Simulation summary

Compound; Space group; Case; Functional; Remark; Result
Sc3RhGaAl2Sn2; Amm2; -; r²SCAN; -; formation energy -0.75 eV/atom
(11-20)-oriented PtCo2Ir surface; No. 166; 4.0 Å thick layer; SOGGA; -; "density of states within about 0.2 eV of the Fermi level 1.670 states/eV per atom; largest spin moment on one atom 1.987 μB"
L12 Mn3Sb; -; -; LDA+SOC; -; net magnetic moment 2.07 μB/atom
(010)-oriented CuNiLaCa surface; No. 38; 5.9 Å thick layer; HSEsol; -; theoretical band gap 0.00 eV
ZnHg3Se4; No. 121; -; AM05; -; theoretical band gap 0.00 eV
Sc2Ge; P4/nmm; (001) surface, 22.3 Å film; HSE03; doubtful: it includes the strain energy of another functional's geometry; surface energy 0.99 J/m2
AlB3N4; P-43m; neutral N interstitial, 32-atom cell; HSE; -; "theoretical widest gap near the Fermi level 1.900 eV; theoretical gap between filled and empty levels 1.292 eV; net spin moment of the cell 1 μB; largest spin moment on one atom 0.353 μB"
ZnV4GeC2; No. 187; -; PET-OMAD-S (machine-learned potential); -; formation energy -0.50 eV/atom